DFT results

Br6Cs2PbSn [P4/mmm, no. 123] was studied in PET-OMAD-S (machine-learned potential), where its average volume per atom equals 39 A^3/atom.
Within r2SCAN meta-GGA, GaMg2P4V [I-4, no. 82] (biaxially strained by +2% in the (100) plane) is found to have a ΔE vs. the undeformed cell of 4.074 meV/atom and a mean in-plane stress (negative in compression) of 1.482 GPa.
Within PBE0@PBE, AlAs5Ga7P3 [Cm, no. 8] (biaxially strained by -1.6% in the (001) plane) is found to have a calculated Eg (direct) of 2.437 eV.
Within RPBE, Pb2ZrRuO6 [Fm-3m] is found to have an average volume per atom of 14 A^3/atom.
Within SevenNet-l3i5 (machine-learned potential), Cd4O7Te [F-43m, no. 216] is found to have a GH of 15.12 GPa, a Young's modulus (Voigt–Reuss–Hill average) of 43.13 GPa, a C11 of 109.0 GPa, a C12 of 92.13 GPa and a C44 of 22.32 GPa.
Br2K2P2Zn3 [Ima2, no. 46] was studied in PBE0@PBE, where its calculated Eg (direct) equals 3.793 eV.
Ca2SSe [P-6m2, no. 187] was studied in DFT (PBE), where its average volume per atom equals 30 A^3/atom.
3R-niobium disulfide (under +0.75% shear between [0001] and [11-20]) was studied in PBE+D3(BJ), where its electronic density of states near the Fermi level (within about 0.2 eV) equals 0.858 states/eV per atom, its mean carrier speed at the Fermi energy equals 2.493 10⁵ m/s, its ΔE vs. the undeformed cell equals 0.042 meV/atom and its shear component of the stress tensor equals 0.099 GPa.
Within DFT (PBE), Bi2FeO6Ru [Cm, no. 8] is found to have a ΔHf of -1.0 eV per atom.
An ultrathin sheet of gallium selenide (biaxially strained in plane by -1.2%) was studied in DFT (PBEsol), where its frequency of the lowest Γ-point optical mode (negative values denote imaginary frequencies) equals 53.95 cm^-1.
Co5Ru [P2/m, no. 10] ([010] axis strained uniaxially by -0.5%) was studied in revPBE, where its magnetization M equals 1.4 Bohr magnetons per atom.
L12 AuCu3 [Pm-3m] (+2% uniaxial strain along [001]) was studied in r2SCAN meta-GGA, where its electronic density of states near the Fermi level (within about 0.2 eV) equals 0.290 states/eV per atom, its mean carrier speed at the Fermi energy equals 8.864 10⁵ m/s, its ΔE vs. the undeformed cell equals 0.887 meV/atom and its uniaxial tensile stress (negative in compression) equals 1.834 GPa.
Within DFT-LDA, AlN [P63/mmc] is found to have a directionally averaged hole effective mass (harmonic mean) of 1.808 m₀.
zirconium nitride [Fm-3m, no. 225] (constrained to the NbN lattice) was studied in DFT (PBE), where its electronic density of states near the Fermi level (within about 0.2 eV) equals 0.294 states/eV per atom.
hafnium monoboride [Fm-3m, no. 225] (constrained to the HfC lattice) was studied in DFT (PBE) (remark: without LO-TO splitting), where its highest-frequency Γ mode without LO–TO splitting equals 542 cm^-1.
cubic barium hafnium sulfide was studied in r2SCAN meta-GGA (remark: doubtful: it includes the strain energy of another functional's geometry), where its ΔHf equals -2.1 eV per atom.
LaTiSi2 [Pmn21] (+1% biaxial strain in the (001) plane) was studied in DFT (PBE), where its electronic density of states near the Fermi level (within about 0.2 eV) equals 0.710 states/eV per atom, its ΔE vs. the undeformed cell equals 2.448 meV/atom and its mean in-plane stress (negative in compression) equals 2.012 GPa.
antimony(III) telluride [R-3m, no. 166] (at p = 1.5 GPa) was studied in r²SCAN+rVV10 (remark: doubtful: the gap is so narrow that the bands may be crossed or inverted), where its calculated VBM–CBM gap equals 0.1 eV. When Sb2Te3 (tetradymite, R-3m) at ambient pressure is measured, the band gap is 0.3 eV (298 K).
Within EAM (force field), Au3Pt4 [R3m, no. 160] ([0001] axis strained uniaxially by +3%) is found to have a ΔE vs. the undeformed cell of 5.834 meV/atom and a uniaxial tensile stress (negative in compression) of 3.939 GPa.
Within DFT (PBEsol), Co2KZn9 [P6/mmm, no. 191] (at p = 3 GPa) is found to have a calculated VBM–CBM gap of 0.0 eV.
Within GFN1-xTB (tight binding), Ge6Si5Sn [Cm, no. 8] (under uniaxial strain of +2.4% in the [100] direction, other dimensions fixed) is found to have a ΔE vs. the undeformed cell of 5.492 meV/atom and a uniaxial tensile stress (negative in compression) of 2.984 GPa.
cubic gallium arsenide was studied in bond-order (force field), where its Vickers hardness predicted by an empirical model equals 6.167 GPa, its polycrystalline longitudinal sound velocity equals 4.953 km/s, its shear sound speed (polycrystalline) equals 2.779 km/s and its elastic-constant Debye temperature TD equals 325.1 K. Experiment gives GaAs (F-43m) a microindentation hardness of 7.07 GPa, a longitudinal speed of sound of 5.24 km/s, a transverse speed of sound of 3.35 km/s (300 K) and a Debye temperature of 356 K (210 K, calorimetric).
Within PET-OMAD-S (machine-learned potential), SiSn [Cm] (+1.5% biaxial strain in the (001) plane) is found to have a ΔE vs. the undeformed cell of 3.273 meV/atom and a mean in-plane stress (negative in compression) of 1.313 GPa.
Within DFT (PBE), an ultrathin sheet of HfSe2Te (constrained to the HfTeS2 lattice) is found to have a calculated VBM–CBM gap of 0.0 eV.
Ge2Pd3Pt2Si3 [P3m1, no. 156] (at p = 5 GPa) was studied in DFT (PBEsol), where its average volume per atom equals 16 A^3/atom.
Cs3Sr [Pm-3m, no. 221] (constrained to the Rb3Sr lattice) was studied in r2SCAN meta-GGA, where its electronic density of states near the Fermi level (within about 0.2 eV) equals 1.266 states/eV per atom, its mean carrier speed at the Fermi energy equals 3.083 10⁵ m/s, its GH equals 1.74 GPa, its Young's modulus (Voigt–Reuss–Hill average) equals 4.64 GPa, its C11 equals 5.43 GPa and its C12 equals 4.27 GPa.
Within DFT (PBE), BaO6SrTa2 [Amm2, no. 38] ([100] axis strained uniaxially by +2.4%) is found to have a ΔE vs. the undeformed cell of 5.707 meV/atom and a uniaxial tensile stress (negative in compression) of 5.818 GPa.
Within CHGNet 0.3.0 (machine-learned potential), Bi2In2Ni3 [C2/m, no. 12] (biaxially strained by +3% in the (100) plane) is found to have an average volume per atom of 20 A^3/atom.
AgCo6Ni [P-6m2, no. 187] was studied in EAM (force field), where its frequency of the lowest Γ-point optical mode (negative values denote imaginary frequencies) equals 98.99 cm^-1.
Within PBE+D3(BJ), Al2As3Ga [I-4m2, no. 119] is found to have an average volume per atom of 23 A^3/atom.
F2FeS2V [Pmm2, no. 25] (at p = 8 GPa) was studied in rev-vdW-DF2, where its magnetization M equals 0.0 Bohr magnetons per atom.
MgS2Zn [Cm, no. 8] (biaxially strained by +1.2% in the (001) plane) was studied in r2SCAN meta-GGA, where its ΔE vs. the undeformed cell equals 2.235 meV/atom and its mean in-plane stress (negative in compression) equals 1.458 GPa.